Simulation summary

[r²SCAN] Zr2Co3Si5 in Ibam: mean net atomic charge of Zr from Bader analysis = 1.66 e, mean net atomic charge of Co from Bader analysis = -1.09 e, mean net atomic charge of Si from Bader analysis = -0.01 e
[r²SCAN] intermetallic SrLaPt in P4/mmm, tetragonal: mean net atomic charge of Sr from Bader analysis = 1.10 e, mean net atomic charge of La from Bader analysis = 0.97 e, mean net atomic charge of Pt from Bader analysis = -2.07 e
[r²SCAN] scandium nickel boride ScNi4B4 in P42/nmc, tetragonal: mean net atomic charge of Sc from Bader analysis = 1.70 e, mean net atomic charge of Ni from Bader analysis = -0.07 e, mean net atomic charge of B from Bader analysis = -0.36 e
[r²SCAN+rVV10] lead protactinium selenide Pb3Pa2Se8 in C2/m, monoclinic: mean net atomic charge of Pb from Bader analysis = 0.96 e, mean net atomic charge of Pa from Bader analysis = 2.13 e, mean net atomic charge of Se from Bader analysis = -0.89 e